Simulation summary

Calculations on TcCs<sub>4</sub>SiS<sub>6</sub> (P1, #1) with r2SCAN+rVV10 yield a conduction-band effective mass of 10.00 m0. Calculations on AuPdLa<sub>2</sub> (Pmc2<sub>1</sub>, #26) with r2SCAN yield a mean net atomic charge of La from Bader analysis of 1.41 e, a mean net atomic charge of Pd from Bader analysis of -1.34 e and a mean net atomic charge of Au from Bader analysis of -1.48 e. Calculations on NpIn<sub>2</sub>I<sub>4</sub>Br<sub>2</sub> (C2/m, #12) with r2SCAN+rVV10 yield a magnetic moment on the neptunium atom of 3.02 μB, a magnetic moment on the iodine atom of -0.04 μB and a magnetic moment on the bromine atom of -0.04 μB. With r2SCAN+rVV10, we obtain for Sb<sub>2</sub>OF<sub>8</sub> (P2/c, #13) a computed direct band gap with SOC of 3.35 eV. With HSE06, we obtain for ScCoSr<sub>2</sub>O<sub>6</sub> (C2/m, #12) a computed energy gap of 0.8 eV. Calculations on SrPdP (P-6m2) with r2SCAN yield an ε<sub>2</sub>^inter(3 eV) of 4.8 and an ε<sub>2</sub>^inter(5 eV) of 6.2. With r2SCAN, we obtain for Y2MnC2 (Pnma) a stiffness coefficient c<sub>44</sub> of 53.9 GPa, a stiffness coefficient c<sub>55</sub> of 85.7 GPa and a stiffness coefficient c<sub>66</sub> of 63.6 GPa. With r2SCAN+U, we obtain for La2MnRhO6 (C2/m) a nearest-neighbour Mn–O distance of 1.93 Å, a nearest-neighbour Rh–O distance of 2.04 Å and a nearest-neighbour La–O distance of 2.35 Å. With r2SCAN, we obtain for HfAuN (Pmmn, #59) a modulus of elasticity in shear of 45.8 GPa, an E of 124 GPa, a Poisson's coefficient ν of 0.35, a ρ of 13.5 g/cc, a bulk modulus −V(∂P/∂V) of 126 GPa and a universal anisotropy of 4.1. Calculations on antiperovskite SnFe<sub>3</sub>C (Pm-3m, #221) with r2SCAN yield a nearest-neighbour Fe–C distance of 1.96 Å and a nearest-neighbour Fe–Sn distance of 2.78 Å. Calculations on Y<sub>8</sub>CP<sub>3</sub>S<sub>3</sub> (R-3m, #166) with r2SCAN yield a plasma frequency of 3.29 eV, a Fermi velocity v<sub>F</sub> (rms) of 5.30 ×10⁵ m/s, a ρλ of 25.9 ×10⁻¹⁶ Ω m², a min. plasma freq. of 3.29 eV, an ω<sub>p</sub>,max of 3.30 eV and a ρλ product along the best axis of 25.7 ×10⁻¹⁶ Ω m². Calculations on bayerite (AlO<sub>3</sub>H<sub>3</sub>) with r2SCAN+rVV10 shifted to the HSE06 gap yield an optical absorption edge at 1 μm⁻¹ (direct transitions only) of 7.65 eV, a computed absorption onset energy minus bandgap of 0.06 eV, an optical absorption edge at 10 μm⁻¹ (direct transitions only) of 8.29 eV, a direct absorption coefficient at 589 nm of 0.00 per μm and an ideal solar cell efficiency η (thickness L = 0.5 μm, direct absorption) of 0.0 %. With r2SCAN, we obtain for TlGeClF6 (P1) a number of electrons in occupied 4p states per Ge atom of 0.7, a germanium 4p band centre (filled states only, valence band top at zero) of -4.45 eV, a number of electrons in occupied 3p states per Cl atom of 5.2, a chlorine 3p band centre (filled states only, valence band top at zero) of -0.80 eV, a number of electrons in occupied 2p states per F atom of 5.6 and a fluorine 2p band centre (filled states only, valence band top at zero) of -2.54 eV. With r2SCAN, we obtain for Ir<sub>2</sub>LaGeP (P4/nmm, #129) a mean imaginary dielectric constant ε₂ due to interband transitions at wavelengths of 800 to 2500 nm of 26. With r2SCAN, we obtain for AgSr<sub>2</sub>Ge<sub>2</sub>Si (Fmmm, #69) a number of electrons in occupied 4d states per Ag atom of 9.8, a silver 4d band centre (filled states only, Fermi level at zero) of -5.56 eV, a number of electrons in occupied 4s states per Ge atom of 1.5, a germanium 4s band centre (filled states only, Fermi level at zero) of -8.93 eV, a number of electrons in occupied 4p states per Ge atom of 3.4 and a germanium 4p band centre (filled states only, Fermi level at zero) of -2.80 eV. With r2SCAN, we obtain for Sc3RuGa3Sn2 (P-62m) a size of the Ru NMR quadrupolar coupling C<sub>Q</sub> of 17.8 MHz, a highest nuclear quadrupole resonance frequency of ruthenium of 5.34 MHz, an electric field gradient V<sub>zz</sub> at Ga of -11.3 ×10²¹ V/m², a η<sub>Q</sub>(Ga) of 0.07, a size of the Ga NMR quadrupolar coupling C<sub>Q</sub> of 46.7 MHz and a highest nuclear quadrupole resonance frequency of gallium of 23.3 MHz. With HSE06, we obtain for Be<sub>2</sub>Ho<sub>2</sub>GeO<sub>7</sub> melilite (remark: 4f levels left out) a computed energy gap of 6.3 eV. With r2SCAN, we obtain for Sr2Ta2O7 (Fd-3m) a ⟨V<sub>Bader</sub>⟩(Sr) of 16.2 Å³, a ⟨V<sub>Bader</sub>⟩(Ta) of 9.1 Å³ and a ⟨V<sub>Bader</sub>⟩(O) of 14.3 Å³. With r2SCAN, we obtain for Ho3PON4 (I4/mcm) a ⟨V<sub>Bader</sub>⟩(Ho) of 12.6 Å³, a ⟨V<sub>Bader</sub>⟩(P) of 3.4 Å³, a ⟨V<sub>Bader</sub>⟩(O) of 11.3 Å³ and a ⟨V<sub>Bader</sub>⟩(N) of 13.0 Å³. Calculations on Rh<sub>4</sub>RuHf<sub>5</sub> (P4/mmm, #123) with r2SCAN yield a density of states at the Fermi level of 0.78 per eV per atom. With r2SCAN, we obtain for NiAsTe (P2<sub>1</sub>/c, #14) a plasma frequency of 4.12 eV, a Fermi velocity v<sub>F</sub> (rms) of 4.72 ×10⁵ m/s, a ρλ of 14.7 ×10⁻¹⁶ Ω m², a min. plasma freq. of 3.34 eV, an ω<sub>p</sub>,max of 4.61 eV and a ρλ product along the best axis of 11.9 ×10⁻¹⁶ Ω m². With HSE06, we obtain for MnNaRbCl<sub>6</sub> (P312, #149) a maximum absolute site-projected moment within Mn spheres of 3.17 μB. With r2SCAN, we obtain for Zn<sub>2</sub>CaCs<sub>2</sub>O<sub>4</sub> (C2/m, #12) an electron effective mass for density of states calculations of 0.38 m0, an effective DOS N<sub>c</sub> (T = 300 K) of 5.8e+18 cm^-3, an energy separation to the next conduction band of 1.65 eV, a hole effective mass of 3.2 m0, an effective hole mass for density of states calculations of 4.2 m0 and an effective density of states in the valence band at room temperature of 2.1e+20 cm^-3. Calculations on Mn<sub>2</sub>P<sub>5</sub>O<sub>16</sub> (P2/c, #13) with r2SCAN+U yield an enthalpy of formation of -2.3 eV per atom.